First-principles data

- ATO-type SiO2 with 12 CF2 bridges: PBE-D4 stiffness under even strain 41.2 GPa, static permittivity 3.97, binding of H2O 22.7 kJ/mol
- ZIF(Be) with F at each of ligand sites 2, 4 and 5: PBE-D4 stiffness under even strain 10.6 GPa, static permittivity 2.08, density 1.38 g/cm³
- ATO-type SiO2 with 6 NH bridges: PBE-D3 stiffness under even strain 33.3 GPa, refractive index 1.507, static permittivity 4.01
- ZIF built from Zn nodes and linkers having Br in position 2 and H in positions 4 and 5: PBE-D4 stiffness under even strain 9.31 GPa, static permittivity 2.18, largest sphere that fits 10.5 Å
- ZSM-22-type SiGeO4 (TON) with 12 CF2 linkages: PBE-D3 stiffness under even strain 31.5 GPa, static permittivity 4.40, density 2.74 g/cm³
- Zn ZIF with Cl at position 2 and Cl at 4 and 5: PBE-D4 stiffness under even strain 7.74 GPa, static permittivity 2.50, largest sphere that fits 8.39 Å
- strained InY[Ir(CN)6]2 (ε = +0.5%): PBE-D4 stiffness under even strain 32.8 GPa, binding of H2O 35.6 kJ/mol, density 2.34 g/cm³
- ZIF(Be) with H at each of ligand sites 2, 4 and 5: PBE-D4 stiffness under even strain 11.8 GPa, largest sphere that fits 11.1 Å
- compound GaSc[Rh(CN)6]2: PBE-D4 stiffness under even strain 38.7 GPa, binding of H2O 30.2 kJ/mol, largest sphere that fits 3.87 Å
- ZIF built from Be nodes and linkers having F in position 2 and H in positions 4 and 5: PBE-D3 stiffness under even strain 9.53 GPa, static permittivity 2.05, density 0.961 g/cm³
- CAN-type SiGeO4 with 2 S bridges: the DFT code (rVV10) stiffness under even strain 24.1 GPa, refractive index 1.566, static permittivity 4.26
- 2-CH3-substituted Zn-based ZIF with F at ring positions 4 and 5: PBE-D4 stiffness under even strain 8.95 GPa, static permittivity 2.15, largest sphere that fits 10.4 Å
- ZIF built from Be nodes and linkers having Cl in position 2 and N in positions 4 and 5: PBE-D4 stiffness under even strain 16.6 GPa, refractive index 1.362, static permittivity 2.08
- CHA-SiO2 (4 CH2 bridges): PBE-D4 stiffness under even strain 24.1 GPa, static permittivity 2.99, binding of H2O 37.2 kJ/mol
- ZIF built from Cd nodes and linkers having Cl in position 2 and H in positions 4 and 5: the DFT code (rVV10) stiffness under even strain 4.42 GPa, static permittivity 2.10, density 1.05 g/cm³
- GaIn[Ir(CN)6]2: PBE-D3 stiffness under even strain 38.1 GPa, binding of H2O 31.8 kJ/mol, density 2.55 g/cm³
- ZIF built from Be nodes and linkers having Cl in position 2 and F in positions 4 and 5: PBE-D4 stiffness under even strain 16.1 GPa, refractive index 1.419, static permittivity 2.26